According to LDA, SrCaAu₄Al₂ (space group C2/m, no. 12) (remark: doubtful: it includes the strain energy of another functional's geometry) has a formation energy per atom of -0.7 eV/atom.

According to rVV10, Zr3Zn3N (space group Fd-3m) (remark: doubtful: it includes the strain energy of another functional's geometry) has a formation energy per atom of -0.8 eV/atom.

At the MACE-MPA-0 (machine-learned potential) level, AgIn2Te3I (space group Cm) shows a formation energy per atom of -0.4 eV/atom.

According to r²SCAN, Mg2SbAs3 (space group Cmc21) has a formation energy per atom of -0.3 eV/atom.

According to LDA, VIr₂ (space group I4₁/amd, no. 141) (remark: doubtful: it includes the strain energy of another functional's geometry) has a formation energy per atom of -0.5 eV/atom.

At the LDA level, an atomically thin sheet of Sb₂SeTe₂ (space group P2/m, no. 10) (1 monolayer) (remark: doubtful: it includes the strain energy of another functional's geometry) shows a formation energy per atom of -0.1 eV/atom.

According to r²SCAN+SOC, Y₂ZrIr₃ (space group P6₃/mmc, no. 194) (remark: doubtful: it includes the strain energy of another functional's geometry) has a formation energy per atom of -0.9 eV/atom.

At the r²SCAN+D3(BJ) level, La₄SiGeBr₄ (space group P2/m, no. 10) shows a formation energy per atom of -1.8 eV/atom.

At the rev-vdW-DF2 level, NbS₃-I (space group P1̄, no. 2) shows a formation energy per atom of -1.0 eV/atom.

According to r²SCAN-L, MnFeCo₄Pd₂Ni₈ (space group Fmmm, no. 69) (remark: doubtful: it includes the strain energy of another functional's geometry) has a formation energy per atom of 0.0 eV/atom.

According to PBEsol, Na2Li2IrO4 (space group C2/m) has a formation energy per atom of -1.4 eV/atom.

According to LDA, CaCo₂SiP (space group I4mm, no. 107) (remark: doubtful: it includes the strain energy of another functional's geometry) has a formation energy per atom of -0.9 eV/atom.

According to SevenNet-0 (machine-learned potential), Li₂HgSiSe₄ (space group I4̄2m, no. 121) has a formation energy per atom of -0.7 eV/atom.

At the SevenNet-l3i5 (machine-learned potential) level, ZrTiMo₂C₄ (space group C2/m, no. 12) shows a formation energy per atom of -0.5 eV/atom.

According to SevenNet-l3i5 (machine-learned potential), Pb₂SnS₂Se (space group P3̄m1, no. 164) has a formation energy per atom of -0.5 eV/atom.

According to PBEsol, CaMn₂NP (space group Cmcm, no. 63) has a formation energy per atom of -0.9 eV/atom.

According to LDA, Li3TaNb2Co3Al3 (space group Cc) (remark: doubtful: it includes the strain energy of another functional's geometry) has a formation energy per atom of -0.2 eV/atom.

At the r²SCAN level, InGa₄Bi (space group P6/mmm, no. 191) (remark: doubtful: it includes the strain energy of another functional's geometry) shows a formation energy per atom of 0.2 eV/atom.

According to rev-vdW-DF2, Hf₂PtSe₄TeS (space group Cm, no. 8) has a formation energy per atom of -1.0 eV/atom.

According to vdW-DF-cx, ZrNi₂Si₂ (space group I4/mmm, no. 139) (remark: doubtful: it includes the strain energy of another functional's geometry) has a formation energy per atom of -0.8 eV/atom.

At the SevenNet-0 (machine-learned potential) level, MnFe₅CoNi₅ (space group P4mm, no. 99) shows a formation energy per atom of -0.1 eV/atom.

According to WC, Y₂C electride (remark: doubtful: it includes the strain energy of another functional's geometry) has a formation energy per atom of -0.4 eV/atom.

At the LAK level, Co₈Fe₄Si₃Ge (space group Pm3̄m, no. 221) shows a formation energy per atom of -0.3 eV/atom.

According to PBEsol, CdHgZn₂Te₄ (space group I4̄, no. 82) has a formation energy per atom of -0.3 eV/atom.

At the r²SCAN+rVV10 level, ZrVTe4 (space group P2/m) (remark: doubtful: it includes the strain energy of another functional's geometry) shows a formation energy per atom of -0.7 eV/atom.

At the PET-OMAD-S (machine-learned potential) level, A15 Ta₃Au shows a formation energy per atom of -0.1 eV/atom.

According to SCAN+rVV10, InGaS2 (space group I4/mcm) (remark: doubtful: it includes the strain energy of another functional's geometry) has a formation energy per atom of -0.7 eV/atom.

At the PBEsol level, SrCa₄S₅ (space group C2/m, no. 12) shows a formation energy per atom of -2.2 eV/atom.

According to SevenNet-0 (machine-learned potential), Ti₆CrGa₅ (space group Immm, no. 71) has a formation energy per atom of -0.5 eV/atom.

At the r²SCAN level, NaLi₂Sb (space group Fm3̄m, no. 225) shows a formation energy per atom of -0.7 eV/atom.

At the HSE06 level, In3Ga2Te3Se2 (space group I4/mmm) (remark: doubtful: it includes the strain energy of another functional's geometry) shows a formation energy per atom of -0.3 eV/atom.

At the WC level, Zr₃Nb₂N₅ (space group C2/m, no. 12) (remark: doubtful: it includes the strain energy of another functional's geometry) shows a formation energy per atom of -1.9 eV/atom.